DFT results

We ran DFT-r2SCAN on orthorhombic Y4PtSn8 in Pmm2 and found that its color coordinate L* is 79, its CIELAB red-green coordinate a* is 0.00, its colour coordinate b* is 2 and its C* value in CIELAB color space is 2.
We ran DFT-r2SCAN on Ti3GeC2 in P63/mmc and found that its color coordinate L* is 76, its CIELAB red-green coordinate a* is -1, its colour coordinate b* is 3 and its C* value in CIELAB color space is 3.
When hexagonal HfZnAl in P63/mmc is calculated with DFT-r2SCAN, the color coordinate L* is 74, the CIELAB red-green coordinate a* is 1, the colour coordinate b* is 4 and the C* value in CIELAB color space is 4.
We ran DFT-r2SCAN on orthorhombic Ir4ZnB3 in Pmmm and found that its color coordinate L* is 71, its CIELAB red-green coordinate a* is 2, its colour coordinate b* is -2 and its C* value in CIELAB color space is 3.
When orthorhombic Sr2Pt8As in Amm2 is calculated with DFT-r2SCAN, the color coordinate L* is 82, the CIELAB red-green coordinate a* is 1, the colour coordinate b* is 5 and the C* value in CIELAB color space is 6.
When rhombohedral WPd4 in R-3m is calculated with DFT-r2SCAN, the color coordinate L* is 87, the CIELAB red-green coordinate a* is 1, the colour coordinate b* is 3 and the C* value in CIELAB color space is 3.
We ran DFT-r2SCAN on cubic Sc4P3S in Pm-3m and found that its color coordinate L* is 65, its CIELAB red-green coordinate a* is -2, its colour coordinate b* is -2 and its C* value in CIELAB color space is 3.
When tetragonal Sc2TiPt9 in P4/mmm is calculated with DFT-r2SCAN, the color coordinate L* is 82, the CIELAB red-green coordinate a* is -2, the colour coordinate b* is -1 and the C* value in CIELAB color space is 2.
We ran DFT-r2SCAN on tetragonal SrAg6Ge2 in P4/mmm and found that its color coordinate L* is 82, its CIELAB red-green coordinate a* is -3, its colour coordinate b* is 0.00 and its C* value in CIELAB color space is 3.
We ran DFT-r2SCAN on Y2VRu5Si2 in P4/mbm and found that its color coordinate L* is 79, its CIELAB red-green coordinate a* is -2, its colour coordinate b* is 1 and its C* value in CIELAB color space is 2.
When monoclinic Y3Pt7Si4 in C2/m is calculated with DFT-r2SCAN, the color coordinate L* is 73, the CIELAB red-green coordinate a* is 0.00, the colour coordinate b* is -3 and the C* value in CIELAB color space is 3.
We ran DFT-r2SCAN on Sr4Pd3Cu in Pmm2 and found that its color coordinate L* is 74, its CIELAB red-green coordinate a* is 1, its colour coordinate b* is 4 and its C* value in CIELAB color space is 5.
We ran DFT-r2SCAN on monoclinic InGa3Al in C2/m and found that its color coordinate L* is 93, its CIELAB red-green coordinate a* is 0.00, its colour coordinate b* is -1 and its C* value in CIELAB color space is 1.
When tetragonal Ca2Pt4Zn3In in P-4m2 is calculated with DFT-r2SCAN, the color coordinate L* is 85, the CIELAB red-green coordinate a* is -1, the colour coordinate b* is 9 and the C* value in CIELAB color space is 9.
We ran DFT-r2SCAN on orthorhombic SrCaPd in Pnma and found that its color coordinate L* is 76, its CIELAB red-green coordinate a* is 3, its colour coordinate b* is 14 and its C* value in CIELAB color space is 14.
When Ca2GaAl2 in C2/m is calculated with DFT-r2SCAN, the color coordinate L* is 80, the CIELAB red-green coordinate a* is -2, the colour coordinate b* is -2 and the C* value in CIELAB color space is 3.
We ran DFT-r2SCAN on Ca3Pd7Au2 in R-3m and found that its color coordinate L* is 81, its CIELAB red-green coordinate a* is 2, its colour coordinate b* is 7 and its C* value in CIELAB color space is 7.
We ran DFT-r2SCAN on Ca3Cu2Al9 in Immm and found that its color coordinate L* is 81, its CIELAB red-green coordinate a* is 3, its colour coordinate b* is -2 and its C* value in CIELAB color space is 3.
When Sc4PTe2Se in P2/m is calculated with DFT-r2SCAN, the color coordinate L* is 61, the CIELAB red-green coordinate a* is 4, the colour coordinate b* is 5 and the C* value in CIELAB color space is 6.
When hexagonal NaZn4Sb3 in P63/mmc is calculated with DFT-r2SCAN, the color coordinate L* is 72, the CIELAB red-green coordinate a* is -2, the colour coordinate b* is -5 and the C* value in CIELAB color space is 6.
We ran DFT-r2SCAN on tetragonal Hf4MnIn3 in P4/mmm and found that its color coordinate L* is 74, its CIELAB red-green coordinate a* is 1, its colour coordinate b* is 0.00 and its C* value in CIELAB color space is 1.
We ran DFT-r2SCAN on tetragonal CaPt4Si2 in P42/mnm and found that its color coordinate L* is 80, its CIELAB red-green coordinate a* is -3, its colour coordinate b* is 5 and its C* value in CIELAB color space is 6.
When MgAgGa2 in C2/c is calculated with DFT-r2SCAN, the color coordinate L* is 90, the CIELAB red-green coordinate a* is 1, the colour coordinate b* is 0.00 and the C* value in CIELAB color space is 1.
We ran DFT-r2SCAN on tetragonal Ti2V2In in I4/mmm and found that its color coordinate L* is 78, its CIELAB red-green coordinate a* is 1, its colour coordinate b* is -1 and its C* value in CIELAB color space is 2.
When ScHCl in R-3m is calculated with r2SCAN+rVV10, the color coordinate L* is 63, the CIELAB red-green coordinate a* is 9, the colour coordinate b* is -12 and the C* value in CIELAB color space is 15.
We ran DFT-r2SCAN on orthorhombic Y2ZnSnGe in Pmmn and found that its color coordinate L* is 76, its CIELAB red-green coordinate a* is 0.00, its colour coordinate b* is 7 and its C* value in CIELAB color space is 7.
When tetragonal YIrIn4Ga in P4/mmm is calculated with DFT-r2SCAN, the color coordinate L* is 81, the CIELAB red-green coordinate a* is 0.00, the colour coordinate b* is 2 and the C* value in CIELAB color space is 2.
When Mg2Hg in Pnma is calculated with DFT-r2SCAN, the color coordinate L* is 91, the CIELAB red-green coordinate a* is 1, the colour coordinate b* is -2 and the C* value in CIELAB color space is 2.
We ran DFT-r2SCAN on tetragonal BaIr2GaGe in I4mm and found that its color coordinate L* is 71, its CIELAB red-green coordinate a* is 3, its colour coordinate b* is 2 and its C* value in CIELAB color space is 3.
We ran DFT-r2SCAN on Pd7InP2 in I4/mmm and found that its color coordinate L* is 81, its CIELAB red-green coordinate a* is 1, its colour coordinate b* is 9 and its C* value in CIELAB color space is 9.
We ran DFT-r2SCAN on orthorhombic YScPdGa in Amm2 and found that its color coordinate L* is 78, its CIELAB red-green coordinate a* is 0.00, its colour coordinate b* is 8 and its C* value in CIELAB color space is 8.
When rhombohedral SrRh2Ga in R-3m is calculated with DFT-r2SCAN, the color coordinate L* is 82, the CIELAB red-green coordinate a* is -1, the colour coordinate b* is 7 and the C* value in CIELAB color space is 7.